Calculations on a Ga atom (bonded to 4 O at 1.77 to 1.94 Å; 2.7 Å from the defect's centre; 0.5 Å into the amorphous InGaZnO4 from the interface) at an O vacancy (charge +2; 0.2 Å into the amorphous InGaZnO4 from the interface) in a stack of a-Al2O3/a-InGaZnO4 stack with PBEsol ΔSCF on HSE06 geometries (remark: atoms' shifts narrowly missed their lab check; one small model of the interface; includes a wider rearrangement of the stack; not converged with the cell's size) yield a Ga 2p chemical shift from the average binding energy in the bulk-like region of the amorphous InGaZnO4 in the absence of the defect of 0.72 eV and an initial-state component of the Ga 2p binding-energy shift, referenced to the average peak position inside the pristine a-InGaZnO4 of 0.57 eV.

With HSE06 ΔSCF on r²SCAN geometries, we obtain for a Ga atom (with a share of the trapped electrons; neighbours O at 1.85 and 1.95 Å; nearest metal Zn at 2.43 Å; 3.57 Å from the defect) at interstitial H (charge -1; as a hydroxyl; nearest metals Ga at 2.4 Å, Zn at 2.4 Å, Zn at 2.5 Å, Ga at 3.0 Å and Ga at 3.4 Å) in a-GaZnO (Ga:Zn = 2:1) (remark: not checked against measurements; a learned potential made the glass; metals trap two of the electrons; includes a lasting rearrangement of the glass; without the cell's charged background, about 0.2 eV higher per unit of positive charge) a Ga 2p core-level shift (CLS) from the mean Ga binding energy in the pristine film of -0.54 eV.

Calculations on a Ga atom (neighbours O at 1.82, 1.83 and 1.93 Å; H at 1.57 Å; nearest metal In at 3.13 Å; 1.57 Å from the defect) at an O vacancy holding one H (charge -1; as H on metal; the missing O was bonded to 1 In and 2 Ga; nearest metals Ga at 1.9 Å, Ga at 2.0 Å, In at 2.3 Å, In at 3.0 Å and Zn at 3.5 Å) in amorphous In-Ga-Zn oxide (In:Ga:Zn = 2:1:1) with r²SCAN ΔSCF (remark: not checked against measurements; a learned potential made the glass; it may ionize in a larger cell; metals trap two of the electrons, and in HSE06 such forms are almost never as stable as charge +1; without the cell's charged background, about 0.2 eV higher per unit of positive charge) yield a Ga 2p core-level shift (CLS) from the mean Ga binding energy in the pristine film of -0.23 eV.

With r²SCAN ΔSCF on HSE06 geometries, we obtain for a Ga atom (bonded to 2 O at 1.78 to 2.04 Å and 2 N at 1.91 to 1.92 Å; 2.0 Å from the defect's centre; 0.7 Å into the GaN from the interface at the Ga face (0001) of GaN) at an N vacancy (charge 0; spin moment 1 μB; 1.3 Å into the GaN from the interface at the Ga face (0001) of GaN) in a stack of GaN capped with SiO2 on its polar surfaces (remark: atoms' shifts narrowly missed their lab check; one small model of the interface; the mean of any spin-split line; atoms move off their sites) a Ga 2p core-level shift (CLS) referenced to the same atom in the defect-free cell of 0.35 eV.

With r²SCAN ΔSCF, we obtain for a Ga atom (neighbours O at 1.84, 1.84, 1.87 and 1.87 Å; nearest metal Ga at 2.92 Å; 2.0 Å from the defect) at an O vacancy (charge +2; the missing O was bonded to 3 Ga; nearest metals Ga at 1.8 Å, Ga at 2.0 Å, Ga at 2.4 Å, Ga at 3.2 Å and Ga at 3.2 Å) in amorphous Ga-Zn oxide (Ga:Zn = 5:1) (remark: not checked against measurements; a learned potential made the glass; without the cell's charged background, about 0.2 eV higher per unit of positive charge) a Ga 2p core-level shift (CLS) from the mean Ga binding energy in the pristine film of 0.43 eV.

With HSE06 ΔSCF on r²SCAN geometries, we obtain for a Ga atom (neighbours O at 1.82, 1.84, 1.85 and 1.88 Å; nearest metal Zn at 2.84 Å; 3.35 Å from the defect) at an O vacancy (charge +2; the missing O was bonded to 1 Ga and 3 Zn; nearest metals Zn at 2.2 Å, Ga at 2.3 Å, Zn at 2.5 Å, Zn at 2.6 Å and Ga at 3.1 Å) in amorphous In-Ga-Zn oxide (In:Ga:Zn = 1:3:6) (remark: not checked against measurements; a learned potential made the glass; includes a lasting rearrangement of the glass; without the cell's charged background, about 0.2 eV higher per unit of positive charge) a Ga 2p core-level shift (CLS) from the mean Ga binding energy in the pristine film of -0.12 eV.

With r²SCAN ΔSCF, we obtain for a Ga atom (neighbours O at 1.86, 1.92, 1.94, 2.04, 2.10 and 2.21 Å; nearest metal Ga at 2.75 Å) in a-InGaO (In:Ga = 1:1) (pristine structure from quench run 6) (remark: not checked against measurements; a learned potential made the glass) a Ga 2p core-level shift (CLS) from the mean Ga binding energy in the pristine film of -0.26 eV.

With r²SCAN ΔSCF, we obtain for a vacant Sb site (Va_Sb) in zinc-blende GaSb (F-43m) (charge +1, atom: Ga with 3 Sb at 2.60 to 2.61 Å, 3.2 Å from the defect) (remark: such values missed their lab check, which had only other elements; one k-point can split like atoms by about 0.3 eV; less sure, as charge may have moved towards the hole) a change in gallium 2p binding energy from its perfect-crystal value of 0.60 eV and a core-hole screening component of the gallium 2p XPS chemical shift vs. the defect-free crystal of -0.08 eV.

With HSE06 ΔSCF on r²SCAN geometries, we obtain for interstitial Ta in wurtzite GaN (P63mc) (charge +3, atom: Ga with 3 N at 1.93 to 2.01 Å, 1 Ta at 2.42 Å and 5 Ga at 2.45 to 2.49 Å, part of the defect) (remark: such values missed their lab check, which had only other elements; metastable, as the same atoms form a lower defect) a change in gallium 2p binding energy from its perfect-crystal value of 1.49 eV.

Calculations on the nearest metal to an H on metal at an O vacancy holding one H (charge -1; with two electrons trapped on metals) in a-InGaO (In:Ga = 2:1) with r²SCAN ΔSCF (remark: not checked against measurements; a learned potential made the glass; without the cell's charged background, about 0.2 eV higher per unit of positive charge; most sites may ionize in a larger cell; some sites aren't minima in HSE06; some sites include a lasting rearrangement of the glass; most sites are probably less stable than at charge +1) yield a Ga 2p BE shift vs. the defect-free film's Ga mean (average of 15 Ga sites) of -0.22 eV, a min. ΔBE(Ga 2p) (15 Ga sites, vs. mean Ga BE of the defect-free film) of -0.56 eV, a Ga 2p chemical shift with respect to the average Ga 2p binding energy in the defect-free film, highest of 15 sites where that atom is gallium of 0.48 eV, a ΔE_B(Ga 2p) averaged over the 5 sites with a first coordination shell of 3 O and 1 H, measured from the mean Ga value in the film without defects of -0.31 eV and a ΔE_B(Ga 2p) averaged over the 8 sites with a first coordination shell of 4 O and 1 H, measured from the mean Ga value in the film without defects of -0.12 eV.

With r²SCAN ΔSCF, we obtain for a Ga atom (neighbours O at 1.86, 1.88, 1.90, 2.00 and 2.15 Å; nearest metal Ga at 2.96 Å; 2.19 Å from the defect) at an O vacancy (charge +2; the missing O was bonded to 3 In and 1 Ga; nearest metals In at 2.0 Å, In at 2.0 Å, Ga at 2.2 Å, In at 2.6 Å and Ga at 3.7 Å) in a-InGaO (In:Ga = 3:1) (remark: not checked against measurements; a learned potential made the glass; without the cell's charged background, about 0.2 eV higher per unit of positive charge) a Ga 2p core-level shift (CLS) from the mean Ga binding energy in the pristine film of 0.08 eV.

Calculations on a Ga atom (with a share of the trapped electrons; neighbours O at 1.87, 1.91 and 1.94 Å; nearest metal Ga at 2.47 Å; 1.45 Å from the defect) at an O vacancy (charge 0; the missing O was bonded to 3 Ga; nearest metals Ga at 1.4 Å, Ga at 1.7 Å, Ga at 2.1 Å, Ga at 3.1 Å and Ga at 3.6 Å) in a-InGaO (In:Ga = 1:5) with LAK ΔSCF on r²SCAN geometries (remark: not checked against measurements; a learned potential made the glass) yield a Ga 2p core-level shift (CLS) from the mean Ga binding energy in the pristine film of -0.06 eV.

With HSE06 ΔSCF on r²SCAN geometries, we obtain for a Ga atom (with a share of the trapped electrons; neighbours O at 1.84, 1.97 and 2.02 Å; nearest metal Zn at 2.58 Å; 1.48 Å from the defect) at an O vacancy with one H 2.3 Å away (charge -1; as H on metal; the missing O was bonded to 1 In and 2 Ga; the metals nearest to the vacant site are Ga at 1.5 Å, Zn at 1.6 Å, Zn at 2.3 Å, Ga at 2.5 Å and Ga at 3.0 Å) in InGaZnO4 (amorphous) (remark: not checked against measurements; a learned potential made the glass; metals trap two of the electrons, and in HSE06 such forms are almost never as stable as charge +1; without the cell's charged background, about 0.2 eV higher per unit of positive charge) a Ga 2p core-level shift (CLS) from the mean Ga binding energy in the pristine film of -0.55 eV.

Calculations on a Ga atom (with a share of the trapped electrons; neighbours O at 1.90, 1.94 and 1.99 Å; nearest metal Zn at 2.68 Å; 1.66 Å from the defect) at an O vacancy holding one H (charge -1; as H on metal; the missing O was bonded to 1 In, 1 Ga and 2 Zn; nearest metals Zn at 1.6 Å, Ga at 1.7 Å, Zn at 2.0 Å, In at 2.6 Å and Zn at 3.2 Å) in In-Ga-Zn oxide (amorphous, 4:2:3 metal atomic ratio) with HSE06 ΔSCF on r²SCAN geometries (remark: not checked against measurements; a learned potential made the glass; it may ionize in a larger cell; metals trap two of the electrons, and in HSE06 such forms are almost never as stable as charge +1; without the cell's charged background, about 0.2 eV higher per unit of positive charge) yield a Ga 2p core-level shift (CLS) from the mean Ga binding energy in the pristine film of -0.57 eV.

Calculations on a Ga atom (bonded to 1 H at 1.66 Å and 3 N at 1.92 to 1.94 Å; bonded to the added H; 0.9 Å into the GaN from the interface at the Ga face (0001) of GaN) at an O vacancy with added 2 H (charge +2; 0.9 Å into the amorphous Al2O3 from the interface at the Ga face (0001) of GaN) in a stack of (0001) GaN capped with Al2O3 with r²SCAN ΔSCF on HSE06 geometries (remark: atoms' shifts narrowly missed their lab check; one small model of the interface; the glass has partly ordered) yield a Ga 2p core-level shift (CLS) referenced to the same atom in the defect-free cell of 0.77 eV.

Calculations on a Ga atom (neighbours O at 1.85, 1.85, 1.85 and 1.87 Å; nearest metal Zn at 3.10 Å; 3.13 Å from the defect) at interstitial H (charge +1; as a hydroxyl; nearest metals Ga at 2.4 Å, Zn at 2.6 Å, In at 3.0 Å, Ga at 3.1 Å and Zn at 3.3 Å) in amorphous In-Ga-Zn oxide (In:Ga:Zn = 1:3:2) with HSE06 ΔSCF on r²SCAN geometries (remark: not checked against measurements; a learned potential made the glass; without the cell's charged background, about 0.2 eV higher per unit of positive charge) yield a Ga 2p core-level shift (CLS) from the mean Ga binding energy in the pristine film of 0.40 eV.

With r²SCAN ΔSCF, we obtain for a Ga atom (with a share of the trapped electrons; neighbours O at 1.93, 1.94 and 2.18 Å; nearest metal Ga at 2.45 Å; 2.33 Å from the defect) at an O vacancy (charge 0; the missing O was bonded to 3 Ga; nearest metals Ga at 2.1 Å, Ga at 2.1 Å, Ga at 2.3 Å, Ga at 3.0 Å and Ga at 3.2 Å) in Ga2O3 (amorphous) (remark: not checked against measurements; a learned potential made the glass) a Ga 2p core-level shift (CLS) from the mean Ga binding energy in the pristine film of 0.01 eV.

Calculations on a metal with a share of the trapped electrons at an O vacancy (charge 0) in a-GaZnO (Ga:Zn = 1:1) with HSE06 ΔSCF on r²SCAN geometries (remark: not checked against measurements; a learned potential made the glass; some sites include a lasting rearrangement of the glass) yield a Ga 2p BE shift vs. the defect-free film's Ga mean (average of 38 Ga sites) of -0.34 eV, a min. ΔBE(Ga 2p) (38 Ga sites, vs. mean Ga BE of the defect-free film) of -1.07 eV, a Ga 2p chemical shift with respect to the average Ga 2p binding energy in the defect-free film, highest of 38 sites where that atom is gallium of 0.16 eV, a 1σ width of the Ga 2p core-level shift (CLS) distribution for the 38 sites where that species is Ga of 0.28 eV, a Zn 2p BE shift vs. the defect-free film's Zn mean (average of 21 Zn sites) of 0.10 eV and a min. ΔBE(Zn 2p) (21 Zn sites, vs. mean Zn BE of the defect-free film) of -0.50 eV.

With r²SCAN ΔSCF, we obtain for a Ga atom (with a share of the trapped electrons; neighbours O at 1.89, 1.95 and 1.96 Å; nearest metal Ga at 2.49 Å; 2.61 Å from the defect) at interstitial H (charge -1; as a hydroxyl; nearest metals Zn at 2.3 Å, Ga at 2.6 Å, In at 2.7 Å, In at 2.7 Å and In at 2.8 Å) in In-Ga-Zn oxide (amorphous, 1:2:1 metal atomic ratio) (remark: not checked against measurements; a learned potential made the glass; metals trap two of the electrons, and in HSE06 such forms are almost never as stable as charge +1; includes a lasting rearrangement of the glass; without the cell's charged background, about 0.2 eV higher per unit of positive charge) a Ga 2p core-level shift (CLS) from the mean Ga binding energy in the pristine film of 0.04 eV.

Calculations on a Ga atom (bonded to 5 O at 1.88 to 2.05 Å; 3.1 Å from the defect's centre; 3.5 Å into the amorphous In3GaZn2O8 from the interface) at an O vacancy with added 2 H (charge +4; 2.1 Å into the amorphous In3GaZn2O8 from the interface) in a stack of a-HfO2/a-In3GaZn2O8 stack with PBEsol ΔSCF on HSE06 geometries (remark: atoms' shifts narrowly missed their lab check; one small model of the interface; includes a wider rearrangement of the stack; the passivant doesn't stay bonded at the defect) yield a Ga 2p core-level shift (CLS) referenced to the same atom in the defect-free cell of 0.62 eV, an initial-state Ga 2p binding energy shift relative to the same atom in the defect-free structure of 0.64 eV and a final-state (screening) contribution to the Ga 2p binding energy shift relative to the same atom in the defect-free structure of -0.02 eV.

With HSE06 ΔSCF on r²SCAN geometries, we obtain for a Ga atom (neighbours O at 1.79, 1.83, 1.83 and 1.87 Å; nearest metal Zn at 3.07 Å) in amorphous In-Ga-Zn oxide (In:Ga:Zn = 5:1:3) (defect-free, quenched sample 5) (remark: not checked against measurements; a learned potential made the glass) a Ga 2p core-level shift (CLS) from the mean Ga binding energy in the pristine film of -0.41 eV.

Calculations on the Si-Ga pair (Si_Al–Ga_Al) in alpha-Al2O3 (R-3c) (charge -1, atom: Ga with 6 O at 2.10 to 2.58 Å, part of the defect) with HSE06 ΔSCF on r²SCAN geometries (remark: such values missed their lab check, which had only other elements) yield a Ga 2p binding energy minus that of gallium substituting for aluminum in charge state 0 of -2.64 eV.

Calculations on the Zn-As pair (Zn_Ga–As_Ga) in cubic GaAs (charge +1, atom: Ga with 4 As at 2.44 to 2.50 Å, 4.1 Å from the defect) with HSE06 ΔSCF on r²SCAN geometries (remark: such values missed their lab check, which had only other elements; one k-point can split like atoms by about 0.3 eV) yield a change in gallium 2p binding energy from its perfect-crystal value of 0.36 eV.

With r²SCAN ΔSCF, we obtain for a Ga atom (neighbours O at 1.86, 1.87 and 1.87 Å; H at 1.64 Å; nearest metal Ga at 3.01 Å; 1.64 Å from the defect) at interstitial H (charge -1; as H on metal; nearest metals Ga at 1.6 Å, In at 1.9 Å, Ga at 2.9 Å, In at 3.3 Å and Ga at 3.4 Å) in In-Ga-Zn oxide (amorphous, 2:3:1 metal atomic ratio) (remark: not checked against measurements; a learned potential made the glass; usually not the lowest form at this charge; includes a lasting rearrangement of the glass; without the cell's charged background, about 0.2 eV higher per unit of positive charge) a Ga 2p core-level shift (CLS) from the mean Ga binding energy in the pristine film of 0.08 eV.

Calculations on a Ga atom (bonded to 3 O at 1.83 to 1.90 Å and 1 N at 1.91 Å; bonded to the added N; 0.4 Å into the amorphous In3GaZn2O8 from the interface) at an O vacancy with added NH (charge 0; 1.1 Å into the amorphous In3GaZn2O8 from the interface) in a stack of a-Al2O3/a-In3GaZn2O8 stack with PBEsol ΔSCF on HSE06 geometries (remark: atoms' shifts narrowly missed their lab check; one small model of the interface) yield a Ga 2p chemical shift from the average binding energy in the bulk-like region of the amorphous In3GaZn2O8 in the absence of the defect of -0.24 eV, an initial-state component of the Ga 2p binding-energy shift, referenced to the average peak position inside the pristine a-In3GaZn2O8 of -0.29 eV and a Ga 2p binding energy shift arising from final-state effects, relative to the average line inside the amorphous In3GaZn2O8 in the absence of the defect of 0.05 eV.

Calculations on a Ga atom (with a share of the trapped electrons; neighbours O at 1.79, 1.99 and 2.15 Å; nearest metal In at 2.63 Å; 1.9 Å from the defect) at an O vacancy holding one H (charge -1; as H on metal; the missing O was bonded to 1 In and 2 Ga; nearest metals In at 1.7 Å, Ga at 1.9 Å, Ga at 1.9 Å, Ga at 3.2 Å and Ga at 3.6 Å) in In-Ga-Zn oxide (amorphous, 1:4:1 metal atomic ratio) with HSE06 ΔSCF on r²SCAN geometries (remark: not checked against measurements; a learned potential made the glass; metals trap two of the electrons, and in HSE06 such forms are almost never as stable as charge +1; without the cell's charged background, about 0.2 eV higher per unit of positive charge) yield a Ga 2p core-level shift (CLS) from the mean Ga binding energy in the pristine film of -0.58 eV.

With HSE06 ΔSCF, we obtain for a Ga atom (bonded to 3 N at 1.87 to 1.89 Å and 1 H at 1.95 Å; bonded to the added H; 3.3 Å into the GaN from the interface at the N face (000-1) of GaN) at interstitial H (charge +1; 5.2 Å into the GaN from the interface at the N face (000-1) of GaN) in a stack of GaN capped with Si3N4 on its polar surfaces (remark: atoms' shifts narrowly missed their lab check; one small model of the interface) an E_B(Ga 2p) − ⟨E_B⟩(Ga 2p inside defect-free GaN) of 1.35 eV.

Calculations on a Ga atom (with a share of the trapped electrons; neighbours O at 1.92, 1.95 and 2.04 Å; nearest metal In at 2.70 Å; 4.02 Å from the defect) at interstitial H (charge -1; as a hydroxyl; nearest metals Ga at 2.3 Å, In at 2.3 Å, In at 2.6 Å, In at 2.9 Å and Ga at 2.9 Å) in In-Ga-Zn oxide (amorphous, 3:2:1 metal atomic ratio) with LAK ΔSCF on r²SCAN geometries (remark: not checked against measurements; a learned potential made the glass; it may ionize in a larger cell; metals trap two of the electrons, and in HSE06 such forms are almost never as stable as charge +1; without the cell's charged background, about 0.2 eV higher per unit of positive charge) yield a Ga 2p core-level shift (CLS) from the mean Ga binding energy in the pristine film of -0.80 eV.

Calculations on a Ga atom (neighbours O at 1.80, 1.92 and 1.92 Å; H at 1.55 Å; nearest metal Ga at 2.85 Å; 1.55 Å from the defect) at an O vacancy holding one H (charge -1; as H on metal; the missing O was bonded to 2 In and 1 Ga; nearest metals In at 1.9 Å, In at 1.9 Å, Ga at 1.9 Å, In at 3.3 Å and Ga at 3.5 Å) in a-InGaO (In:Ga = 1:2) with r²SCAN ΔSCF (remark: not checked against measurements; a learned potential made the glass; metals trap two of the electrons, and in HSE06 such forms are almost never as stable as charge +1; without the cell's charged background, about 0.2 eV higher per unit of positive charge) yield a Ga 2p core-level shift (CLS) from the mean Ga binding energy in the pristine film of -0.01 eV.

With r²SCAN ΔSCF, we obtain for a Ga atom (neighbours O at 1.80, 1.87 and 1.88 Å; H at 1.61 Å; nearest metal Zn at 2.88 Å; 1.61 Å from the defect) at interstitial H (charge -1; as H on metal; nearest metals Ga at 1.6 Å, In at 2.1 Å, In at 2.9 Å, Zn at 3.4 Å and Ga at 3.7 Å) in In-Ga-Zn oxide (amorphous, 2:1:3 metal atomic ratio) (remark: not checked against measurements; a learned potential made the glass; usually not the lowest form at this charge; includes a lasting rearrangement of the glass; without the cell's charged background, about 0.2 eV higher per unit of positive charge) a Ga 2p core-level shift (CLS) from the mean Ga binding energy in the pristine film of 0.28 eV.

Calculations on a Ga atom (bonded to 3 N at 1.93 to 2.00 Å and 1 O at 2.10 Å; 0.0 Å from the defect's centre; 0.7 Å into the Al0.25Ga0.75N from the interface at the metal face (0001) of Al0.25Ga0.75N) at a Ga dangling bond (backed by three N) (charge +1; 0.7 Å into the Al0.25Ga0.75N from the interface at the metal face (0001) of Al0.25Ga0.75N) in a stack of Al0.25Ga0.75N capped with SiO2 on its polar surfaces with HSE06 ΔSCF (remark: atoms' shifts narrowly missed their lab check; one small model of the interface) yield a Ga 2p core-level shift (CLS) referenced to the same atom in the defect-free cell of 1.64 eV.

With LAK ΔSCF on r²SCAN geometries, we obtain for a Ga atom (neighbours O at 1.84, 1.85 and 1.86 Å; H at 1.62 Å; nearest metal Zn at 3.01 Å; 1.62 Å from the defect) at an O vacancy holding one H (charge +1; as H on metal; the missing O was bonded to 2 Ga and 1 Zn; nearest metals Ga at 1.7 Å, Zn at 2.0 Å, Ga at 2.9 Å, Zn at 3.1 Å and Ga at 3.4 Å) in amorphous Ga-Zn oxide (Ga:Zn = 1:5) (remark: not checked against measurements; a learned potential made the glass; without the cell's charged background, about 0.2 eV higher per unit of positive charge) a Ga 2p core-level shift (CLS) from the mean Ga binding energy in the pristine film of 0.44 eV.